r²SCAN+rVV10 predicts that one Pt atom on free-standing pristine monolayer InSe (at the transition state for passing through) has a deformation energy, E<sub>def</sub>, of the 2D sheet of 1.15 eV.

rev-vdW-DF2 predicts that single Ag atom on free-standing monolayer 1H-TaS<sub>2</sub> with a single Ta vacancy (activated state for permeation through the membrane) has a deformation energy, E<sub>def</sub>, of the 2D sheet of 0.63 eV.

r²SCAN+rVV10 predicts that V adatom on a free-standing 1H-MoSe<sub>2</sub> monolayer containing a single top-layer Se vacancy (activated state for permeation through the membrane) has a deformation energy, E<sub>def</sub>, of the 2D sheet of 4.98 eV.

r²SCAN+rVV10 gives one Ni atom on free-standing pristine monolayer InSe (at the transition state for passing through) a deformation energy, E<sub>def</sub>, of the 2D sheet of 0.72 eV.

r²SCAN+rVV10 gives single Co atom on free-standing ML 1H-WS<sub>2</sub> with an in-plane S divacancy, both vacancies in the top face at adjacent sites (activated state for permeation through the membrane) a deformation energy, E<sub>def</sub>, of the 2D sheet of 4.32 eV.

r²SCAN+rVV10 gives single Ga atom on freestanding GaS monolayer with one S vacancy in the top S layer (activated state for permeation through the membrane) a deformation energy, E<sub>def</sub>, of the 2D sheet of 4.18 eV.

r²SCAN+rVV10 predicts that one Re atom on free-standing pristine monolayer 1T-HfSe2 (at the transition state for passing through) has a deformation energy, E<sub>def</sub>, of the 2D sheet of 3.95 eV.

r²SCAN+rVV10 gives one Ag atom on free-standing monolayer 1H-MoS2 with one S vacancy in the upper face, at 6% biaxial tension (at the transition state for passing through) a deformation energy, E<sub>def</sub>, of the 2D sheet of 2.29 eV.

r²SCAN+rVV10 predicts that one gold atom on free-standing monolayer 1H-MoS<sub>2</sub> with oxygen in place of one sulfur of the upper face (activated state for permeation through the membrane) has a deformation energy, E<sub>def</sub>, of the 2D sheet of 7.59 eV.

r²SCAN+rVV10 predicts that one Cr atom on a free-standing trigonal-prismatic (1H) MoTe<sub>2</sub> monolayer lacking one Te atom in the upper face and the Te atom directly beneath it (activated state for permeation through the membrane) has a deformation energy, E<sub>def</sub>, of the 2D sheet of 2.17 eV.

r²SCAN+rVV10 predicts that a lone silver (Ag) atom on free-standing pristine monolayer 1H-WSe<sub>2</sub>, lattice stretched 6% in both in-plane directions (activated state for permeation through the membrane) has a deformation energy, E<sub>def</sub>, of the 2D sheet of 3.75 eV.

r²SCAN+rVV10 gives single Re atom on free-standing graphene with a six-atom vacancy (one ring removed) whose 6 edge atoms are each terminated by one H (activated state for permeation through the membrane) a deformation energy, E<sub>def</sub>, of the 2D sheet of 2.66 eV.